Calculated properties

- Sc2ZrMoN4 (space group P2/c), (121) surface: r2SCAN surface energy σ 1.38 J m⁻²
- rhombohedral CaHfO3 (space group No. 161): r2SCAN modulus of elasticity in shear 86 GPa, elastic modulus 221 GPa
- monoclinic Zr4N5 (31-2) surface (space group No. 12): r2SCAN (remark: on (31−2), C next to Zr, H to N and Zr) ΔE‡_diss from CH4(g) (r²SCAN) 0.81 eV, CH4 dissociation barrier relative to the adsorbed molecule at the r2SCAN level 0.96 eV, energy of the CH4 dissociation transition state with the r2SCAN functional 0.81 eV
- monoclinic Li10Lu10O19 (space group No. 3): r2SCAN crystallographic density Dx 7.38 g/cc, E_hull (compound itself excluded from the hull) 27 meV/atom, cohesive energy Ec 5.98 eV atom⁻¹
- rhombohedral Y3Bi13O24 (space group No. 146): HSE06 computed band gap 3.43 eV
- hexagonal ScV2Te3 (space group No. 182): r2SCAN+rVV10 net spin moment 0.34 μB/atom
- Ba3HfO5 (space group Amm2), (100) surface: r2SCAN surface energy σ 0.53 J m⁻²
- orthorhombic PtSnTe (space group No. 61): BEEF-vdW net spin moment 0.00 μB/atom
- monoclinic TiCrC2 (space group No. 11): r2SCAN crystallographic density Dx 5.46 g/cc, E_hull (compound itself excluded from the hull) 67 meV/atom, cohesive energy Ec 6.27 eV atom⁻¹, Fermi-level density of states 0.38 per eV per atom
- monoclinic LiAs3O8 (010) surface (space group No. 14): r2SCAN surface energy σ 0.80 J m⁻²
- tetragonal CsCu5AuP2 (space group No. 123): r2SCAN crystallographic density Dx 7.15 g/cc, E_hull (compound itself excluded from the hull) 84 meV/atom, cohesive energy Ec 3.53 eV atom⁻¹, Fermi-level density of states 0.37 per eV per atom
- monoclinic TiO(SO4) (space group No. 15): r2SCAN crystallographic density Dx 3.16 g/cc, E_hull (compound itself excluded from the hull) -47 meV/atom, cohesive energy Ec 5.34 eV atom⁻¹ [experimental value: TiO(SO4) (orthorhombic, Pmn21): density 2.96 g/cm³]
- trigonal HfZr2Al12C12 (space group No. 156): HSE06 computed band gap 0.00 eV
- Y2GeO5 (space group C2/c): HSE06 net spin moment 0.00 μB/atom
- cubic Y2Ni2O7 (space group No. 227): r2SCAN volume 10.7 Å³/atom
- triclinic Ga16RhSn6SbO40 (space group No. 1): r2SCANh volume 11.8 Å³/atom
- Cu2ZnGeO4 (space group P2/c): HSE06 formation energy E_f of the most favorable swap defect between two different elements 0.99 eV
- Sc2MnB6 (space group Pbam): r2SCAN crystallographic density Dx 4.24 g/cc, E_hull (compound itself excluded from the hull) -22 meV/atom, cohesive energy Ec 6.16 eV atom⁻¹, Fermi-level density of states 0.14 per eV per atom
- orthorhombic Sr4SnSe2S3 (101) surface (space group No. 44): r2SCAN surface energy σ 0.38 J m⁻²
- tetragonal RbAu3Ga4 (space group No. 123): r2SCAN+rVV10 net spin moment 0.00 μB/atom
- KSc3O5 (space group Cmcm): r2SCAN+rVV10 heat of formation -3.48 eV atom⁻¹
- tetragonal SrSc2Zr2Sb2S (space group No. 139): r2SCAN surface energy for the energetically favored orientation and termination 0.50 J m⁻², work function Φ for the most stable facet and termination 1.33 eV
- monoclinic Mg2NiH4: r2SCAN bulk modulus K 58 GPa
- monoclinic Ti3NiSi3 (space group No. 12): r2SCAN bulk modulus K 165 GPa
- monoclinic Mn2Ti2F15 (space group No. 4): r2SCAN+U+rVV10 crystallographic density Dx 2.89 g/cc, E_hull (compound itself excluded from the hull) 39 meV/atom
- Cu6IrO8 (space group P-1): r2SCAN crystallographic density Dx 7.17 g/cc, cohesive energy Ec 4.25 eV atom⁻¹, Fermi-level density of states 0.126 per eV per atom
- monoclinic AgTaTeO6 (space group No. 13): r2SCAN crystallographic density Dx 6.89 g/cc, cohesive energy Ec 5.00 eV atom⁻¹
- L12 Mn3Ir (space group Pm-3m): r2SCAN net spin moment 0.93 μB/atom
- rhombohedral Cr2O3 (01-12) surface (space group No. 167): the study of adsorption in HSE06 (starting from r2SCAN's structures) HSE06 adsorption energy of H -0.12 eV
- monoclinic Ag3SbS4 (110) surface (space group No. 5): r2SCAN+rVV10 surface energy σ 0.39 J m⁻²
- orthorhombic AgScHfO4 (space group No. 26): r2SCAN bulk modulus K 151 GPa
- tetragonal Ti5CuAl4 (space group No. 83): r2SCAN heat of formation -0.39 eV atom⁻¹